Simulation summary

Calculations on an O vacancy holding one H in amorphous InGaZnO4 (cooled at 270 K/ps) (mean over sites) with DD-PBE0 + transition-state theory with r2SCAN prefactors (remark: a learned potential made the glass; not checked against measurements; in r2SCAN it would probably ionise first at some sites) yield a log10(k/s⁻¹) for the lowest-barrier M–H → hydroxyl conversion at 100 °C, q = +1 of -4.1, a log10(k/s⁻¹) for the lowest-barrier M–H → hydroxyl conversion at 250 °C, q = +1 of 0.9 and a log10(k/s⁻¹) for the lowest-barrier M–H → hydroxyl conversion at 400 °C, q = +1 of 3.7. With HSE06 (relaxed in HSE06) + transition-state theory with r2SCAN prefactors, we obtain for hydrogen interstitial (H_i) in amorphous Ga-Zn oxide with Ga:Zn = 2:1 (mean over sites) (remark: a learned potential made the glass; not checked against measurements) a log10(k/s⁻¹) for the lowest-barrier M–H → hydroxyl conversion at 100 °C, q = -1 of -7.2, a log10(k/s⁻¹) for the lowest-barrier M–H → hydroxyl conversion at 250 °C, q = -1 of -1.4 and a log10(k/s⁻¹) for the lowest-barrier M–H → hydroxyl conversion at 400 °C, q = -1 of 1.9.